formula, functional, valence offset (film less substrate) [eV], conduction offset (film less substrate) [eV]
orthorhombic Bi2TeO5(100)/tetragonal SnF4(001) heterointerface, r²SCAN+rVV10 with HSE06 band edges, 4.94, 2.49
rhombohedral B(11-20)/tetragonal InGaP2(100) [zincblende (110)] heterointerface, r²SCAN+rVV10 with HSE06 band edges, 0.59, 0.86
tetragonal InGaP2(001) [zincblende (100)]/tetragonal ZrO2(001) heterointerface, r²SCAN+rVV10 with HSE06 band edges, 4.05, 0.14
cubic ScAuSn(110)/cubic BAs(110) heterointerface, r²SCAN+rVV10 with HSE06 band edges, 0.46, -1.14